DFT results

compound; symmetry; case; method; result
Ta5WAu2; P-4m2; -; r2SCAN; "density of electronic states g(E) within roughly 0.4 eV on either side of the Fermi level 1.061 states/eV per atom; ΔH_mix relative to W3Au (Pm-3n) and Ta3Au (Pm-3n) -1.031 meV/atom"
Sc4Pd2CuGa; R-3m; -; BEEF-vdW; density of electronic states g(E) within roughly 0.4 eV on either side of the Fermi level 0.763 states/eV per atom
Y2SiS; I41/amd; substitutional Cl on the S site, 10% Cl-doped; SOGGA11; density of electronic states g(E) within roughly 0.4 eV on either side of the Fermi level 0.212 states/eV per atom
La6SbBi2As3; C2; -; r2SCAN; density of electronic states g(E) within roughly 0.4 eV on either side of the Fermi level 0.142 states/eV per atom
LaRuPd2Al4; R-3m; neutral Al-on-La antisite, supercell of 32 atoms; rMS-RPBEl; density of electronic states g(E) within roughly 0.4 eV on either side of the Fermi level 0.427 states/eV per atom
LaMnAl3; R-3m; -; AM05; density of electronic states g(E) within roughly 0.4 eV on either side of the Fermi level 0.384 states/eV per atom
Zr8NO3; C2/m; neutral vacancy on the O sublattice (site 1 of 2), supercell of 36 atoms; r2SCAN; density of electronic states g(E) within roughly 0.4 eV on either side of the Fermi level 0.478 states/eV per atom
V; Im-3m; Bi substituting for V, 1 in 32; HSE06; density of electronic states g(E) within roughly 0.4 eV on either side of the Fermi level 0.983 states/eV per atom
ScPd5As; P4/mmm; Ga substituting for As, 1 in 4; HSE06; density of electronic states g(E) within roughly 0.4 eV on either side of the Fermi level 0.157 states/eV per atom
Mg3ZnAl3Ge2; P31m; -; HISS; density of electronic states g(E) within roughly 0.4 eV on either side of the Fermi level 0.218 states/eV per atom
Ni2AgIn3; Cmmm; substitutional Au on the Ag site, 1 out of 6; r2SCAN; density of electronic states g(E) within roughly 0.4 eV on either side of the Fermi level 0.440 states/eV per atom
NbIr; P4/mmm; -; r2SCAN+rVV10+SOC; density of electronic states g(E) within roughly 0.4 eV on either side of the Fermi level 0.813 states/eV per atom